Calculated properties

HSE gives M-YTaO4 [C2/c] a net magnetic moment μ of 0.00 μB per atom.

r²SCAN predicts that tetragonal TcCr8 [I4/mmm, no. 139] has a mass per unit volume of 7.34 g/cm3, a formation energy with respect to competing phases of 36 meV per atom, a cohesive energy of 3.76 eV atom⁻¹ and a total DOS at the Fermi energy of 0.31 per eV per atom.

r²SCAN predicts that calcite-type VBO3 [R-3c, no. 167] has a bulk elastic modulus of 206 GPa.

r²SCAN+rVV10 gives tetragonal Ga2Zn3CdAg2S8 [P-4, no. 81] (temperature: 300) a lattice thermal conductivity along the most conductive direction at 300 K (BTE, r2SCAN) of 3.36 W/(m K), a directionally averaged lattice thermal conductivity κ_l at 300 K for a monoisotopic composition (Peierls–Boltzmann equation, r2SCAN) of 3.08 W/(m K), a four-phonon contribution to the total scattering rate of heat-carrying phonons at 300 K (BTE, r2SCAN) of 21.9 %, a thermal-conductivity-weighted median phonon mean free path at 300 K from r2SCAN BTE calculations of 78.4 nm, a lattice thermal conductivity κ_a at 300 K from r2SCAN BTE calculations of 3.36 W/(m K) and a lattice thermal conductivity along the b axis at 300 K (BTE, r2SCAN) of 3.36 W/(m K).

Experiment gives CdTe (F-43m) a thermal conductivity of 6.28 W/(m K). HSE predicts that zinc-blende CdTe (temperature: 300) has a c-axis lattice thermal conductivity at 300 K from the Boltzmann transport equation with HSE06 of 6.80 W/(m K).

HSE predicts that monoclinic In4Se3S [Cm, no. 8] has a calculated bandgap energy of 1.29 eV.

r²SCAN predicts that B2 BePd(211) [Pm-3m, no. 221] has a work function Φ of 4.62 eV.

r²SCAN predicts that trigonal In2MgY3 [P-3m1, no. 164] has a CIELAB a* − b* of -1.7.